Simulation summary

At the r²SCAN+rVV10 level, tantalum dioxide fluoride (space group Pc) shows a net magnetic moment of 0.00 μB per atom.

According to r²SCAN+U, SrPrVO4 (space group I4mm) (remark: 4f moments left out) has a net magnetic moment of 0.00 μB per atom.

At the r²SCAN level, NbAuZn (space group P63/mmc) shows a net magnetic moment of 0.00 μB per atom.

At the r²SCAN level, LiFePdF6 (space group R3) (remark: the magnetic order is undecided) shows a net magnetic moment of 0.33 μB per atom.

According to r²SCAN+rVV10, PtThO4 (space group P21212) has a net magnetic moment of 0.00 μB per atom.

At the r²SCAN level, Si2CN (space group Pnnm) shows a net magnetic moment of 0.00 μB per atom.

At the r²SCAN+rVV10 level, CsMgP (space group P4/nmm) shows a net magnetic moment of 0.00 μB per atom.

At the GGA-PBE level, K2Cr5S8 (space group R-3m) shows a net magnetic moment of 1.07 μB per atom.

According to r²SCAN+U, Li3FeO4 (space group C2) has a net magnetic moment of 0.19 μB per atom.

At the r²SCAN+U+rVV10 level, Co2OCl2 (space group Fddd) shows a net magnetic moment of 0.00 μB per atom.

At the r²SCAN level, YRhBi (space group Pnma) shows a net magnetic moment of 0.00 μB per atom.

According to r²SCAN, CaSmAlO4 (space group I4mm) (remark: 4f moments left out) has a net magnetic moment of 0.00 μB per atom.

At the r²SCAN+rVV10 level, RbGaSnTe4 (space group I222) shows a net magnetic moment of 0.00 μB per atom.

At the r²SCAN+rVV10 level, OsReAsS3 (space group P21) shows a net magnetic moment of 0.00 μB per atom.

According to GGA-PBE, LaBC8 (space group C2/m) has a net magnetic moment of 0.00 μB per atom.

According to HSE, Li2YScSe4 (space group R-3m) has a net magnetic moment of 0.00 μB per atom.

According to r²SCAN, TaNiPt (space group P21/m) has a net magnetic moment of 0.00 μB per atom.

According to r²SCAN+rVV10, Rb3U2Cl9 (space group R-3c) has a net magnetic moment of 0.00 μB per atom.

According to r²SCAN, Sc2Pt2Sn (space group Immm) has a net magnetic moment of 0.00 μB per atom.

At the r²SCAN+rVV10 level, Rb2NaGdCl6 (space group I4/m) (remark: the magnetic order is undecided) shows a net magnetic moment of 0.70 μB per atom.

According to r²SCAN+U, tetragonal spinel manganese orthotitanate has a net magnetic moment of 0.00 μB per atom. In experiments on Mn2TiO4 (spinel, Fd-3m), the saturation moment per atom is 0.0643 μB.

At the r²SCAN level, Ba3Fe2TiO9 (space group P63mc) shows a net magnetic moment of 0.00 μB per atom.

At the r²SCAN+rVV10 level, Gd2WO6 (space group Ccce) shows a net magnetic moment of 0.00 μB per atom.

At the r²SCAN level, Na2LiAlF6 (space group P21/c) shows a net magnetic moment of 0.00 μB per atom.

At the r²SCAN+rVV10 level, CsNiI3 (space group P63/mmc) shows a net magnetic moment of 0.00 μB per atom.

At the HSEsol level, Cd4GeSe6 (space group Cc) shows a net magnetic moment of 0.00 μB per atom.

According to HSE, RbNaCu4P2 (space group R3m) has a net magnetic moment of 0.00 μB per atom.

At the r²SCAN level, CoPdP (space group P4/nmm) shows a net magnetic moment of 0.00 μB per atom.

At the r²SCAN level, Zr5Al4 (space group P63/mcm) shows a net magnetic moment of 0.00 μB per atom.

According to HSE, BaCuP (space group P63/mmc) has a net magnetic moment of 0.00 μB per atom.

At the r²SCAN level, HfZrCuP2 (space group P-3m1) shows a net magnetic moment of 0.00 μB per atom.

According to r²SCAN, Mg2VNi3Sb3 (space group Imm2) has a net magnetic moment of 0.00 μB per atom.